A thin (100)-oriented layer of Sn2Al2Ba3 (roughly 11 angstroms thick) was studied in rev-vdW-DF2, where its work function equals 3.25 eV.
The (110) surface plane of RhRu4Ti5 (space group P4/mmm, #123) (8.6 Å thick) was studied in r2SCAN+SOC, where its work function equals 4.55 eV.
The (001) surface plane of NiRh4 (space group I4/mmm, #139) (18.2 Å thick) was studied in DFT-HSE06, where its work function equals 5.20 eV.
The (11-20) surface plane of GaPt2Mg (space group P63/mmc, #194) (10.6 Å thick) was studied in DFT-PBEsol, where its work function equals 4.67 eV.
Within DFT-r2SCAN, an isolated sheet of TaPt3TeSe7 (remark: doubtful) is found to have a work function of 4.71 eV.
Within BEEF-vdW, a (0001) film of Mg4PdZn2 (about 7 Å thick (on the ordered crystal's own axes), with Cd for the outermost Mg) is found to have a work function of 4.27 eV.
Within DFT-HSE06, the (100) surface plane of PtTi2Si2 (space group P4/mbm, #127) (15.4 Å thick) is found to have a work function of 3.89 eV.
The (11-20) surface plane of AlCuPt (space group P-3m1, #164) (8.5 Å thick) was studied in DFT-r2SCAN (remark: doubtful), where its work function equals 4.99 eV.
The (001) surface plane of Rh2Ta (space group Cmcm, #63) (3.9 Å thick) was studied in DFT-HSE06, where its work function equals 4.67 eV.
The (001) surface plane of PtCaSi (space group P213, #198) (6.3 Å thick) was studied in DFT-HSE06, where its work function equals 3.82 eV.
Within DFT-r2SCAN, the (10-10) surface plane of GaPd2RhSc4 (space group R-3m, #166) (4.0 Å thick) is found to have a work function of 3.27 eV.
Within DFT-r2SCAN, the (010) surface plane of IrPTe (space group Pmn21, #31) (14.7 Å thick) is found to have a work function of 4.87 eV.
Within DFT-r2SCAN, the (110) surface plane of full-Heusler InNi2Zr (8.8 Å thick) is found to have a work function of 4.01 eV.
A thin (001)-oriented layer of SnGaMn (~12 Å thick, outermost Sn replaced by Zn) was studied in DFT-PBEsol, where its work function equals 3.60 eV.
Within OFR2, the (001) surface plane of MoBa2O4 (space group I4/mmm, #139) (20.2 Å thick) is found to have a work function of 1.26 eV.
The (111) surface plane of GaRh3 (space group Pm-3m, #221) (13.1 Å thick) was studied in r2SCAN+SOC, where its work function equals 4.94 eV.
Within DFT-r2SCAN, the (100) surface plane of PdK2Te2 (space group Immm, #71) (8.0 Å thick) is found to have a work function of 3.29 eV.
The (10-11) surface plane of Sb3Te2 (space group R-3m, #166) (10.9 Å thick) was studied in DFT-HSE06, where its work function equals 4.91 eV.
The (110) surface of Fe4PdNi5 (space group Pmmm) (8.2 Å film) was studied in HSE03, where its work function equals 4.64 eV.
Within DFT-r2SCAN, the (110) surface plane of Co3MnB2 (space group Fmm2, #42) (7.2 Å thick) is found to have a work function of 4.35 eV.
The (100) surface of TaMo (space group P4/nmm) (6.4 Å film) was studied in DFT-r2SCAN, where its work function equals 3.92 eV.
An isolated sheet of Ti2ZrSe6 was studied in vdW-DF2 (remark: doubtful), where its work function equals 5.66 eV.
The (001) surface plane of In4IrLa (space group Pmma, #51) (7.4 Å thick) was studied in r2SCAN+SOC, where its work function equals 3.46 eV.
Within vdW-DF, the (100) surface plane of In2Ni2Ca (space group I4/mmm, #139) (8.6 Å thick) is found to have a work function of 3.61 eV.
Within DFT-PBEsol, the (10-10) surface plane of CrTaN (space group P31m, #157) (17.5 Å thick) (remark: doubtful: a missing or small moment may come from starting with too little spin, or none) is found to have a work function of 4.15 eV.
Within DFT-PBEsol, the (010) surface of IrSnTe4 (space group C2/m) (6.1 Å film) is found to have a work function of 4.90 eV.
The (100) surface of SrPdAl3 (space group I4mm) (13.0 Å film) was studied in DFT-HSE06, where its work function equals 3.82 eV.
A (010) film of Hf5TaC6 (about 15 Å thick ({110} on the underlying cubic axes), with B for the outermost C) was studied in HISS, where its work function equals 4.23 eV.
The (100) surface plane of MoTiN (space group P4/nmm, #129) (7.6 Å thick) was studied in DFT (LDA), where its work function equals 3.84 eV.
The (001) surface of WMo2Si6 (space group Fmmm) (13.6 Å film) was studied in DFT-HSE06, where its work function equals 4.05 eV.
Within DFT-PBEsol, the (010) surface of La6PtSe5 (space group C2/m) (12.8 Å film) is found to have a work function of 2.69 eV.
A thin (001)-oriented layer of Ni2CoMo (~8 Å thick ({0001} of the parent hexagonal lattice)) was studied in BEEF-vdW, where its work function equals 5.26 eV.